| Formula | System | Method | Remark | Result |
|---|---|---|---|---|
| an O vacancy near the interface of HfO2/SiO2 on Si0.75Ge0.25(001) strained to Si | 2.6 Å into the amorphous SiO2 from interface 1, the upper (001) face of Si0.75Ge0.25 against SiO2, total charge 0, reaction: among the atoms of Si-Si + H2, a step that breaks H-H and forms Hf-O, Si-H and Si-H | r2SCAN + transition-state theory with a kT/h prefactor | one path at one site in one model; a more direct path may be much lower; the reactants have a lower arrangement; not checked against measurements | common logarithm of the forward rate coefficient in s⁻¹, with zero-point correction, at 125 °C -5.9; common logarithm of the forward rate coefficient in s⁻¹, with zero-point correction, at 400 °C 2.0 |
| amorphous phase of In-Ga-Zn-O with 1:1:4 cation stoichiometry | O atom (bonded to 1 In, 1 Ga and 1 Zn; 3.98 Å from the defect) at an O vacancy (charge 0; the missing O was bonded to 2 In and 2 Zn; nearest metals In at 1.8 Å, In at 2.2 Å, Zn at 2.4 Å, Zn at 3.0 Å and Zn at 3.4 Å) | LAK on r2SCAN geometries | such values missed their lab check; a learned potential made the glass; it may ionize in a larger cell | C_Q (e²qQ/h) of ¹⁷O 4.68 MHz |
| Mo in place of one Si atom 2.6 Å below the Si-terminated MnP-type RhSi(011) surface | axes b < a < c | rev-vdW-DF2 | - | signed vertical distance of Mo above the clean slab's top atoms -2.30 Å; off-center displacement of Mo 0.28 Å; shortest Mo–Rh distance 2.37 Å; shortest Mo–Si distance 2.78 Å; Bader charge on Mo 0.97 e; max. host atom displacement 0.45 Å |
| SiMe3F adsorbed on fluorinated monoclinic HfO2(-111), with 18.3 F per nm² | non-dissociative adsorption, θ = 0.76 nm⁻² | rev-vdW-DF2//r2SCAN+rVV10 | not checked against measurements; the surface is metastable, as it has a lower form; a bond of the surface opens | binding energy to the surface (negative if bound) -0.90 eV |
| the bcc Mo(110) / about 7 Å of melt-quenched MoO2 / bcc W(110) junction | the lowest in energy of 3 small samples, listed from the bottom up, strained by up to 0.3%, close-packed rows parallel | r2SCAN | a learned potential made the glass; the film has reacted with the leads | lower molybdenum net Bader charge per unit area 5.3 e/nm²; net Bader charge of the MoO2 normalised by interface area -13.2 e/nm²; net Bader charge per unit area of the upper W 7.9 e/nm² |
| B4 AlN with 2.08% P occupancy of the anion site | σ = 0, Al48PN47 supercell | r2SCAN | not checked against measurements | lattice parameter a 3.123 Å; c lattice parameter 5.006 Å |
| C2H2 on B/Rh(111) at an B precoverage of 23.8 atoms/nm² | slab cell with a surface area of 1.01 nm² | RPBE//rev-vdW-DF2 | the same calculation in rev-vdW-DF2 missed its lab check on clean surfaces; the surface itself rearranges; the layer rearranges into a lower form than its reference; the layer has a lower arrangement that the search missed | ΔE_ads (negative for stable adsorption) -2.87 eV; change in adsorption energy relative to the clean surface (positive = weaker binding) -0.78 eV |
| the gas-phase ion-pair formation e⁻ + Mo(MeCp) → Mo⁺ + MeCp⁻ + e⁻ | - | B2GP-PLYP-D3(BJ)//ωB97X-D3(BJ) | not checked against measurements | thermodynamic energy threshold E_thr at 0 K 7.69 eV |
| amorphous phase of In-Ga-Zn-O with 1:4:1 cation stoichiometry | O atom (neighbours Ga at 1.87 Å (which has 4 O), Ga at 1.95 Å (4 O), Ga at 2.14 Å (5 O), Ga at 2.30 Å (6 O); 3.93 Å from the defect) at an O vacancy holding one H (charge +1; as H on metal; the missing O was bonded to 1 In and 2 Ga; nearest metals Ga at 1.9 Å, In at 2.5 Å, Ga at 2.9 Å, Ga at 2.9 Å and Ga at 3.3 Å) | r2SCAN ΔSCF | not checked against measurements; a learned potential made the glass; without the cell's charged background, about 0.2 eV higher per unit of positive charge | O 1s chemical shift in binding energy, referenced to the average of all O sites in the defect-free film 0.22 eV |
| zinc-blende GaAs | point defect H_i, μi = μi(pure element) for every species | r2SCAN with HSE06 band edges | not checked against measurements | formation energy (EF = Eg/2) 1.43 eV; defect charge state q (EF at midgap) 1 e |
| Ga-doped SiGe (F-43m, 3.7×10²⁰ cm⁻³, 1.56% of Ge sites substituted) | neutral dopants arranged periodically in an ordered alloy, fixed undoped r2SCAN cell, without spin-orbit interaction | LAK on r2SCAN geometries | not checked against measurements | band velocity at the Fermi surface normalized to the undoped band's (corrected for the dopant array's band folding) 0.98; band-unfolding weight on the Fermi surface 94 %; fraction of the band's weight on gallium at the Fermi surface 2.9 %; pre-doping band weight on the replaced atom at EF 0.9 % |
| (41-54) twin boundary in hexagonal close-packed ruthenium | - | r2SCAN | - | minimum Ru-Ru distance 2.32 Å |
| Co vacancy on Si-terminated fluorite CoSi2(111) | bulk-truncated surface, most stable termination | PBEsol + transition-state theory with r2SCAN vibrations | the same calculation in r2SCAN missed its lab check on pure metals' adatoms; the vibrations may not be converged with the k-points; the saddle point is unconfirmed; the vibrations' electronic state is unsure; this ideal face wouldn't be stable in equilibrium | log10 D_defect (cm²/s) at 300 °C -14.4 |
| decomposition of chemisorbed or physisorbed AlHI to surface-bound AlI and H on Al/Sc-terminated Al3Sc(111) | - | harmonic transition-state theory on rev-vdW-DF2 | this method missed its lab check on barriers; no saddle, as the path falls straight to the products | log10 k_fwd (s⁻¹) at 200 °C 9.1; log10 k_fwd (s⁻¹) at 300 °C 9.8; log10 k_fwd (s⁻¹) at 400 °C 10.3; log10 of the reverse rate constant in s⁻¹ at 300 °C, per site at unit coverages 8.5 |
| interstitial H near the interface of monoclinic HfO2(001) on amorphous SiO2 | 5.6 Å into the monoclinic HfO2 from interface 2, bonded to 1 O at charge +1, bonded to 3 Hf at charge -1 | HISS | one site in one model; shallow levels aren't counted; its depth differs with its charge | stable charge state with the Fermi level at the VBM of monoclinic HfO2 1 e; most stable charge state with the Fermi level at the conduction-band minimum of monoclinic HfO2 -1 e |
| Ir(111) slab with a p(2×2) array of O adatoms in threefold fcc positions (¼ monolayer) | C atom (bonded to 3 H and Al; one of 2 alike) of intact adsorbed AlMe2Cl, coverage = 0.98/nm2 | r2SCAN ΔSCF on r2SCAN+rVV10 geometries | not checked against measurements; at best metastable, as a reacted form is lower | C 1s core-level shift (CLS) referenced to C coordinated by 3 H and Al in the free AlMe2Cl molecule, aligned to the vacuum level by adding the adsorbate-free surface's work function -1.75 eV; initial-state part of the C 1s shift (relative to C bonded to 3 H and Al in gaseous AlMe2Cl, after adding the adsorbate-free surface's work function) -0.13 eV; final-state (screening) part of the C 1s shift (relative to C bonded to 3 H and Al in gaseous AlMe2Cl, after adding the adsorbate-free surface's work function) -1.62 eV |